Simulation summary

Within DFT-PBEsol, rhombohedral MoW₆Al (R3̄m, No. 166) is found to have an average volume per atom of 15 Å³ per atom.
BaWPO6 (P312) was studied in N12, where its average volume per atom equals 14 Å³ per atom.
Within DFT-HSE06, Cu2CrBr6 (R3) is found to have a maximum local spin moment of 3.065 μ_B.
Within DFT-PBEsol, Ta4Nb3W (P4/mmm) is found to have a DOS within ~0.2 eV of EF of 1.217 states/eV per atom.
tetragonal TiNb₂Ge₂ (P4/mbm, No. 127) was studied in PET-OMat-S (machine-learned potential), where its compression modulus equals 165 GPa.
orthorhombic ScHSSe (Cmc2₁, No. 36) (biaxially strained by +2% in the (010) plane) was studied in rev-vdW-DF2, where its calculated E_gap equals 0.9 eV.
orthorhombic Pt₃GeS₄ (Pmm2, No. 25) was studied in SevenNet-l3i5 (machine-learned potential) (remark: doubtful: it relaxed to a cell whose proportions differ from the given one's by over 8%), where its formation enthalpy equals -0.1 eV/atom.
Within DFT-r2SCAN, orthorhombic ordered Mg₀.₂Cd₀.₄Hg₀.₄Te (Imm2, No. 44) (biaxially strained by +1.5% in the (001) plane) is found to have a strain-induced change in total energy of 1.768 meV per atom and an average in-plane normal stress (+ tensile, − compressive) of 0.555 GPa.
Within PET-OMAD-S (machine-learned potential), tetragonal Ti₈PdAuZn₂ (I4/mmm, No. 139) is found to have a Hill shear modulus of 39.16 GPa, an isotropic Young's modulus in the Voigt–Reuss–Hill (VRH) scheme of 106.0 GPa, an elastic constant C11 of 159.1 GPa, an elastic constant C12 of 83.83 GPa, an elastic constant C13 of 117.5 GPa and an elastic constant C33 of 135.8 GPa.
cubic MoCo₄Pt (F4̄3m, No. 216) (biaxially strained by +1% in the (001) plane) was studied in PBEsol+DMFT, where its calculated E_gap equals 0.0 eV.
Within CAM-B3LYP, rhombohedral Hf₂PtSe₆ (R3̄, No. 148) is found to have a calculated E_gap of 3.8 eV.
tetragonal ScCoNiGe₂ (I4̄m2, No. 119) was studied in SevenNet-0 (machine-learned potential), where its lowest zone-centre optic mode frequency (negative when imaginary) equals 92.77 cm^-1.